First-principles data

rev-vdW-DF2 gives SiHCl<sub>2</sub> on Si-terminated tetragonal MoSi<sub>2</sub>(112) with 8.1 preadsorbed Cl atoms per nm² (A = 1.24 nm²) (remark: the surface itself rearranges; the layer rearranges into a lower form than its reference; the layer has a lower arrangement that the search missed; may include a further rebuilding of the surface) a shortest bond from adsorbate Si to surface Si of 2.42 Å, a maximum Cl-Si bond length within the adsorbate of 2.07 Å and an intra-adsorbate Si–H bond length of 1.48 Å.